Computed values

We ran r²SCAN+rVV10 on RbCeTeSe (R3m) and found that its largest local spin moment inside an integration sphere is 1.03 μB.

We ran r²SCAN+rVV10 on TlAgTe3 (C2/c) and found that its average QTAIM charge of Tl is 0.50 e, its average QTAIM charge of Ag is 0.11 e and its average QTAIM charge of Te is -0.20 e.